Calculations on AlInPAs (R3m, No. 160) (under biaxial strain of -1.5% in the (0001) plane) with DFT (PBEsol) (remark: doubtful) yield a m_e* of 0.31 m₀.
Calculations on InSc2Y2N5 (R3m, No. 160) with PW91 yield a m_e* of 0.36 m₀.
Calculations on La8O8STe3 (P4/mmm) with DFT (PBEsol) yield a m_e* of 0.84 m₀.
With DFT (PBE), we obtain for Cd4SiS6 (Cc, No. 9) (applied [010]–[100] shear of +1.8%) a m_e* of 0.19 m₀.
Calculations on SnGe2N4 (R3m, No. 160) (applied [1-100]–[11-20] shear of +2.4%) with DFT (PBEsol) yield a m_e* of 0.15 m₀.
Calculations on AgK5Te3 (P-62m, No. 189) with PW91 yield a m_e* of 0.25 m₀.
With DFT (PBEsol), we obtain for SnSiGeO6 (P1, No. 1) (under biaxial strain of +2.4% in the (010) plane) a m_e* of 0.47 m₀.
With rSCAN, we obtain for Pb2SSe (C2/m, No. 12) (remark: doubtful) a m_e* of 0.16 m₀.